DFT results

* 4H-CSi(10$\bar{1}$0) surface (P6$_{3}$mc, hexagonal), slab thickness 5.3 Å, H-passivated: DFT (LDA) electron affinity 1.87 eV
* O$_{6}$Sr$_{2}$TaTi (Fm$\bar{3}$m, cubic), point defect $\mathrm{Vac_{Sr}}$[0], 30-atom supercell, elemental reference states: BEEF-vdW (remark: doubtful: it includes the strain energy of another functional's geometry) defect formation energy 2.61 eV
* Cl$_{6}$Cs$_{2}$ErNa (Fm$\bar{3}$m, cubic): SOGGA (remark: doubtful: the cells may be in different spin or electronic states, so their differences needn't come from the stated change) density of states within about 0.4 eV of the Fermi level 0.574 states/eV per atom
* Na6CoSe4 (P63mc), neutral sodium vacancy (16-fold site), 44-atom cell: GAM calculated widest gap near the Fermi level 0.377 eV, calculated gap between filled and empty levels 0.000 eV
* CoGaPdTi (I$\bar{4}$m2, tetragonal), point defect $\mathrm{Co_{Pd}}$[0], 32-atom supercell, elemental reference states: MACE-MPA-0 (machine-learned potential) defect formation energy 0.30 eV
* BMg$_{2}$Pd$_{2}$Pt$_{4}$ (I4/mmm, tetragonal): PET-OMAD-S (machine-learned potential) shear modulus (Hill average) 57.89 GPa, Young's modulus (Hill average) 156.0 GPa, elastic constant C11 270.3 GPa, elastic constant C12 138.9 GPa, elastic constant C13 118.7 GPa, elastic constant C33 244.5 GPa
* Sc4Au3Cu (P4/mmm): DFT-PBEsol lattice constant a 3.321 Å, lattice constant c 13.31 Å, density 9.437 g/cm³, mean distance to the nearest neighbour 2.866 Å, mean distance from Au to its 8 nearest neighbours 2.898 Å
* N$_{2}$YZr(110) surface (P4/mmm, tetragonal), 7.0 Å thick layer: PET-OMat-S (machine-learned potential) surface energy 1.01 J/m2
* O$_{2}$Si (C2/m, monoclinic): DFT-PBEsol energy of formation -2.84 eV/atom; vs lab value: O2Si (alpha, P3121): formation enthalpy = -910.94 kJ/mol (298 K)
* B$_{4}$InPSb$_{4}$ (I$\bar{4}$, tetragonal): DFT (LDA) calculated widest gap near the Fermi level 0.781 eV, calculated gap between filled and empty levels 0.781 eV
* LaLuTa2N4O2 (Fmm2): DFT-HSE06 energy of formation -2.01 eV/atom
* CuMg$_{3}$Sc$_{4}$ (P4/mmm, tetragonal), point defect $\mathrm{Cd_{Mg}}$ (13-fold site), sublattice concentration 1/12: DFT-r2SCAN density of states within about 0.4 eV of the Fermi level 0.886 states/eV per atom
* Rb2TaSCl5 (I4mm), neutral Ta vacancy, 36-atom cell: SCAN+rVV10 net spin moment of the cell 1.001 μB, largest spin moment on one atom 0.355 μB
* AsBaCu(001) surface (P2$_{1}$3, cubic), 13.2 Å thick layer: HSEsol electron affinity 1.94 eV
* CoW(11$\bar{2}$0) surface (R$\bar{3}$m, rhombohedral), 4.0 Å thick layer: DFT-HSE06 (remark: doubtful: it includes the strain energy of another functional's geometry) surface energy 2.68 J/m2
* In5SnAs3Te (P1): DFT-PBEsol calculated band gap 0.00 eV